Q: What does HSE06 ΔSCF on r2SCAN geometries give for an O atom (neighbours Ga at 1.86 Å (which has 4 O), Ga at 1.89 Å (3 O), Zn at 2.11 Å (3 O), Zn at 2.11 Å (4 O); 3.13 Å from the defect) at an O vacancy holding one H (charge -1; as H on metal; the missing O was bonded to 3 In and 1 Ga; nearest metals Ga at 1.9 Å, In at 2.6 Å, In at 2.7 Å, In at 3.1 Å and Ga at 3.2 Å) in low-density non-crystalline InGaZnO4 (mass density 5.53 g/cm³) (remark: not checked against measurements; a learned potential made the glass; metals trap two of the electrons, and in HSE06 such forms are almost never as stable as charge +1; includes a lasting rearrangement of the glass; without the cell's charged background, about 0.2 eV higher per unit of positive charge)?
A: The core-level O 1s binding-energy shift (relative to its element's mean in the defect-free film) is 0.59 eV.

Q: What does PBEsol ΔSCF on r2SCAN+rVV10 geometries give for an O atom (bonded to C and Nb; one of 5 alike) of intact adsorbed Nb(OEt)5 on OH-terminated α-cristobalite SiO2(101) bearing 4.9 single Si–OH groups per square nanometer (at a coverage of 0.61/nm²) (remark: not checked against measurements)?
A: The core-level O 1s binding-energy shift (relative to O bonded to C and Nb in gaseous Nb(OEt)5) is -0.37 eV.